Calculated properties

Within RPBE//rev-vdW-DF2, Ru(dmbd)(CO)3 adsorbed on Ru(10-15) precovered with 1.2 dmbd per nm² (1.69 nm² cell, dmbd: 2,3-dimethylbutadiene) (remark: the same calculation in rev-vdW-DF2 missed its lab check on clean surfaces; an adsorbed state may be short-lived) is found to have an E_ads (negative if bound) of -0.90 eV.
Rh(CH2CHCH2)3 adsorbed on Rh(111) was studied in r2SCAN+rVV10//rev-vdW-DF2 (remark: the same calculation in rev-vdW-DF2 missed its lab check; the slab's lower magnetic state isn't used), where its E_ads (negative if bound) equals -2.25 eV.
Within r2SCAN+rVV10//rev-vdW-DF2, CH3CHCH2/PtSi(011) (b < a < c setting, Si-terminated) with 12.7 Pt/nm² preadsorbed (1.58 nm² surface supercell) (remark: the same calculation in rev-vdW-DF2 missed its lab check on clean surfaces; the surface itself rearranges; the layer rearranges into a lower form than its reference; the layer has a lower arrangement that the search missed; the layer is metastable) is found to have an E_ads (negative if bound) of -1.58 eV.
O2 adsorbed on Cl-precovered Ir(111) with 7.8 Cl atoms per nm² (1.03 nm² surface supercell) was studied in RPBE//rev-vdW-DF2 (remark: the same calculation in rev-vdW-DF2 missed its lab check on clean surfaces; the layer rearranges into a higher form than its reference, and a lower one may exist; the search may have missed a lower arrangement of the layer), where its E_ads (negative if bound) equals 0.04 eV and its ΔΔE_ads vs. clean surface (positive = weaker binding) equals 0.91 eV.
CO2 on Al/Ru-terminated RuAl(110) was studied in r2SCAN+rVV10//rev-vdW-DF2 (remark: the same calculation in rev-vdW-DF2 missed its lab check; the slab's lower magnetic state isn't used), where its E_ads (negative if bound) equals -0.80 eV and its ΔE_f (vs. H2O(g), CH4(g), H2(g)) equals 1.53 eV.
Within RPBE-D3//r2SCAN+rVV10, WCl5 on a Si0.5Ge0.5(100) slab with Si-bound OH and Ge-bound H on each dimer, on alternating sides of the row (adsorbed as the whole molecule, 0.82 per square nanometre) (remark: not checked against measurements; the gap nearly closes, so it's sensitive to the cell and method; one random arrangement of the alloy) is found to have an adsorption energy E_ads (negative = exothermic) of -1.21 eV.
Hdmap adsorbed on Al-terminated Ni2Al3(10-11) (Hdmap: 1-dimethylamino-2-propanol) was studied in RPBE//rev-vdW-DF2 (remark: the same calculation in rev-vdW-DF2 missed its lab check), where its E_ads (negative if bound) equals -0.14 eV and its formation energy ΔE_f with respect to gaseous CH4, H2O, NH3 and H2 equals 5.49 eV.
Within HSE06-D3//r2SCAN+rVV10, BCl3 adsorbed on AlN(10-10) with one OH on each top Al and one H on each top N (adsorbed as the whole molecule, 1.08 per square nanometre) (remark: not checked against measurements; the surface is metastable, as it has a lower form; a bond of the surface opens) is found to have an adsorption energy E_ads (negative = exothermic) of -1.72 eV.
CO adsorbed on the Al-terminated NiAl(100) surface was studied in RPBE//rev-vdW-DF2 (remark: the same calculation in rev-vdW-DF2 missed its lab check), where its E_ads (negative if bound) equals -1.10 eV and its ΔE_f (vs. CH4(g), H2O(g), H2(g)) equals 1.62 eV.
CH3CH(CH3)NCHCH3 adsorbed on the (010) surface of NiSi with mixed Ni/Si termination (lattice parameters b < a < c) was studied in RPBE//rev-vdW-DF2 (remark: the same calculation in rev-vdW-DF2 missed its lab check), where its E_ads (negative if bound) equals -0.80 eV and its ΔE_f (vs. CH4(g), NH3(g), H2(g)) equals 4.43 eV.
Within RPBE//rev-vdW-DF2, Si2Cl6 adsorbed on the CH3-precovered Si-terminated NbSi2(10-12) surface (6.5 CH3/nm²) (1.53 nm² surface supercell) (remark: the same calculation in rev-vdW-DF2 missed its lab check on clean surfaces; the surface itself rearranges; may include a further rebuilding of the surface) is found to have an E_ads (negative if bound) of 0.36 eV and a ΔΔE_ads vs. clean surface (positive = weaker binding) of -0.07 eV.
Within RPBE-D3//r2SCAN+rVV10, CoCp(CO)2 adsorbed on α-cristobalite SiO2(101) with 4.9 F per nm² (coverage 0.61 per nm², intact) (remark: not checked against measurements) is found to have an adsorption energy E_ads (negative = exothermic) of -0.50 eV.
Al(Me-amd)(C2H5)2 adsorbed on Al/Cu-terminated η2-CuAl(001) (axes b < c < a) (Me-amd: N,N'-dimethylacetamidinate) was studied in rev-vdW-DF2 (remark: this method missed its lab check), where its E_ads (negative if bound) equals -1.89 eV and its ΔE_f [Al(s), CH4(g), NH3(g), H2(g) reference] equals 4.25 eV.
CF2 adsorbed on bare monoclinic WO3(001) (coverage 0.92 per nm², intact) was studied in rev-vdW-DF2//r2SCAN+rVV10 (remark: not checked against measurements; a self-trapped state could be lower; the gap nearly closes, so it's sensitive to the cell and method), where its adsorption energy E_ads (negative = exothermic) equals -2.28 eV.
Within r2SCAN+rVV10, Si(OEt)4 adsorbed on a free monolayer of WS2 (adsorbed as the whole molecule, 0.72 per square nanometre) (remark: not checked against measurements) is found to have an adsorption energy E_ads (negative = exothermic) of -0.72 eV.
SiH3(NMe2) adsorbed on Si(100)-(2×1), with one Br on each dimer atom (coverage 0.85 per nm², intact) was studied in RPBE-D3//r2SCAN+rVV10 (remark: not checked against measurements), where its adsorption energy E_ads (negative = exothermic) equals -0.36 eV.
trisilylamine adsorbed on aminated monoclinic HfO2(001), with 3.8 bridging NH2 and 3.8 bridging OH per nm² (adsorbed as the whole molecule, 0.95 per square nanometre) was studied in ωB97M-V//r2SCAN+rVV10 (remark: not checked against measurements; the surface is metastable, as it has a lower form), where its adsorption energy E_ads (negative = exothermic) equals -0.80 eV.
hexafluoroacetylacetone (enol) adsorbed on amorphous Al2O3 with 7.2 F per nm² (adsorbed as the whole molecule, 0.90 per square nanometre) was studied in ωB97M-V//r2SCAN+rVV10 (remark: not checked against measurements; one small patch, and a learned potential made the glass; the surface is metastable, as it has a lower form), where its adsorption energy E_ads (negative = exothermic) equals -1.45 eV.
Within rev-vdW-DF2, ScCp3 adsorbed on Al/Sc-terminated Al3Sc(111) precovered with 2.5 CH3CH(CH2)CH3 per nm² (2.03 nm² surface supercell) (remark: this method missed its lab check on clean surfaces) is found to have an E_ads (negative if bound) of -1.54 eV and a ΔΔE_ads vs. clean surface (positive = weaker binding) of -0.07 eV.
Me2NH/Nb(110) (clean surface) (adsorbed as the whole molecule, 0.81 per square nanometre) was studied in rev-vdW-DF2 (remark: the same calculation in r2SCAN+rVV10 missed its lab check), where its adsorption energy E_ads (negative = exothermic) equals -1.14 eV.
Within RPBE//rev-vdW-DF2, HCl/Si-terminated CoSi2(111) with an Cl precoverage of 9.0 nm⁻² (1.12 nm² surface supercell) (remark: the same calculation in rev-vdW-DF2 missed its lab check on clean surfaces; the surface itself rearranges; may include a further rebuilding of the surface) is found to have an E_ads (negative if bound) of 0.05 eV and a ΔΔE_ads vs. clean surface (positive = weaker binding) of 0.05 eV.
Within optB88-vdW//rev-vdW-DF2, TaBr5 adsorbed on the CH3CH(CH2)CH3-precovered Al-terminated Al3Ta(110) surface (3.6 CH3CH(CH2)CH3/nm²) (1.4 nm² surface supercell) (remark: the same calculation in rev-vdW-DF2 missed its lab check on clean surfaces) is found to have an E_ads (negative if bound) of -0.72 eV.
MoCl5 adsorbed on hydroxylated hexagonal La2O3(0001), with 10.0 OH per nm² (coverage 0.83 per nm², intact) was studied in r2SCAN+rVV10 (remark: not checked against measurements; one of several forms of this termination; the surface is metastable, as it has a lower form; a bond of the surface opens), where its adsorption energy E_ads (negative = exothermic) equals -4.52 eV.
RuCp2 adsorbed on bare tetragonal SrTiO3(001), SrO-ended (adsorbed as the whole molecule, 0.83 per square nanometre) was studied in rev-vdW-DF2//r2SCAN+rVV10 (remark: not checked against measurements; the real surface's reconstruction is left out), where its adsorption energy E_ads (negative = exothermic) equals -0.86 eV.